Calculated properties

We ran r²SCAN on HSE06 geometries on the V$_{Al}$-Zr$_{Al}$ complex in w-AlN (charge 0, spin 1, about Cs symmetry, nucleus: N with 4 Al at 1.89 to 1.90 Å, 2.89 Å from the atom with the most spin, mean of 2 alike) and found that its ¹⁴N nuclear quadrupole coupling constant is -0.05 MHz and its spin density integrated over the atom's Voronoi cell is 0.042 electrons.
When the Be$_{i}$-Fe$_{Ga}$ complex in wurtzite GaN (space group P6$_{3}$mc) (charge +1, spin 2, about Cs symmetry, nucleus: N with 1 Be at 1.65 Å, 3 Ga at 1.98 to 2.03 Å and 1 Fe at 2.19 Å, 2.19 Å from the atom with the most spin, mean of 2 alike) is calculated with DD-PBE0 on HSE06 geometries (remark: the sign means little, as η is near 1), the ¹⁴N nuclear quadrupole coupling constant is -0.86 MHz.
We ran r²SCAN on HSE06 geometries on the V$_{N}$-Mg$_{B}$ complex in h-BN (space group P6$_{3}$/mmc) (at the measured lattice, charge -1, spin 1/2, about Cs symmetry, nucleus: N with 3 B at 1.46 to 1.55 Å, 1.55 Å from the atom with the most spin, mean of 2 alike) and found that its ¹⁴N nuclear quadrupole coupling constant is 1.14 MHz and its spin density integrated over the atom's Voronoi cell is 0.017 electrons.
We ran r²SCAN on HSE06 geometries on the point defect Bi$_{Si}$ in β-Si$_{3}$N$_{4}$ (space group P6$_{3}$/m) (charge -2, spin 1/2, about Cs symmetry, nucleus: N with 3 Si at 1.73 to 1.77 Å, 3.06 Å from the atom with the most spin, mean of 2 alike) and found that its ¹⁴N nuclear quadrupole coupling constant is -2.24 MHz and its spin density integrated over the atom's Voronoi cell is 0.037 electrons.